Formula  Space group  System  Functional  Theoretical band gap [eV]
GaBiO₂Te  I4mm  fixed ScBiO₂Te cell  r2SCAN meta-GGA  0.0
SnMoS₄  P6̄m2  -  HSE06@PBE  0.5
TiBrCl  P4/nmm  -  TPSS  1.4
AlBi₂FeO₆  R3  pressurized to 20 GPa  DFT (PBEsol)  0.0